DFT results

r²SCAN+rVV10 run on hydroxylated m-HfO2(-111) slab with 2.3 singly coordinated and 2.3 bridge-bonded OH groups per nm² of surface, C atom (bonded to 3 H and C; one of 2 alike) of intact adsorbed HNEt2, surface coverage 0.76 nm⁻² finished: carbon–hydrogen bond length = 1.09 Å, bond distance R(C–C) = 1.52 Å, height above the topmost non-hydrogen atom of the adsorbate-free surface = 1.4 Å
r²SCAN+rVV10 run on α-cristobalite SiO2(101) surface with 4.9 single silanol groups per nm², C atom (in C10H10Y; bonded to H, 2 C and Y; one of 10 alike) of the adsorbed product of the step O-H* + YCp3 → O-Y(C5H5)2* + CpH, surface coverage 0.61 nm⁻² (remark: the product may have lower forms) finished: carbon–hydrogen bond length = 1.08 Å, bond distance R(C–C) = 1.41 Å, carbon–yttrium bond length = 2.66 Å, height above the topmost non-hydrogen atom of the adsorbate-free surface = 3.3 Å
r²SCAN+rVV10 run on hydroxylated anatase TiO2(001) at a terminal OH coverage of 4.7 nm⁻², C atom (in C5H9N2, which has no bond to the surface; bonded to 3 H and N; one of 2 alike) of reacted 1,3-dimethylimidazol-2-ylidene (turned into C5H9N2 (with H from the slab, with no bond to the surface)), surface coverage 0.78 nm⁻² (remark: the real surface's full reconstruction is left out; other products may be lower) finished: carbon–hydrogen bond length = 1.09 Å, carbon–nitrogen bond length = 1.46 Å, height above the topmost non-hydrogen atom of the adsorbate-free surface = 1.9 Å
r²SCAN+rVV10 run on clean α-Al2O3(0001) slab, C atom (bonded to 3 H and N) of intact adsorbed HNEtMe, surface coverage 0.73 nm⁻² finished: carbon–hydrogen bond length = 1.09 Å, carbon–nitrogen bond length = 1.48 Å, height above the topmost non-hydrogen atom of the adsorbate-free surface = 2.7 Å